First-principles data

Compound & Symmetry & System & Functional & Remark & Highest phonon wavenumber at q = 0 (without LO–TO splitting) [cm⁻¹] \\
\hline
Ca₄TeSeF₄ & Cmmm & +3% equibiaxial strain in (001), other strain components zero & PET-OMAD-S (machine-learned potential) & without LO-TO splitting & 343 \\
tungsten(VI) oxide & Pm3̄m & +6.75% [001]/[110] shear strain & DFT-LDA & without LO-TO splitting & 647 \\
Tl3SeCl & C2/m & - & r2SCAN+rVV10 & without LO-TO splitting & 152 \\
ZrV2N & P4/nmm & - & HSE & without LO-TO splitting & 538 \\